First-principles data

1. NbCuGe2 (P4/nmm, tetragonal): r²SCAN imaginary part of the interband dielectric function at 3 eV 19, imaginary part of the interband dielectric function at 5 eV 16
2. Mg2TiAu3 (P4/mmm, tetragonal): r²SCAN average Bader volume of Mg 5.7 Å³, average Bader volume of Ti 10.7 Å³, average Bader volume of Au 27.3 Å³
3. V5Cr6Al (Immm, orthorhombic): r²SCAN saturation magnetization 0.51 T, P(EF) -63 %
4. Y2SbS (R-3m, rhombohedral): r2SCAN+rVV10 E_f -1.81 eV atom⁻¹